Simulation summary

silicon on the hafnium site near the interface of a-HfO2 on a-In3GaZn2O8 (at a depth of 2.5 Å in amorphous HfO2 from interface 1, 8-fold coordinated by O) was studied in r²SCAN (remark: one site in one model; a metastable level in HSE06; the glass itself may hold the carrier; not converged with the cell's size; the same calculation in HSE06 missed its lab check), where its defect level (+1/0) above EV of a-In3GaZn2O8 equals 0.07 eV. O_i point defect near the interface of a-Al2O3 on a-In3GaZn2O8 (d = 1.3 Å from interface 1 into a-Al2O3, bonding: 2 O (q = +2), 3 Al (q = -2)) was studied in r²SCAN (remark: one site in one model; the glass itself may hold the carrier; includes a wider rearrangement of the stack; not converged with the cell's size; the same calculation in HSE06 missed its lab check), where its defect level (+1/0) above EV of a-In3GaZn2O8 equals 0.36 eV.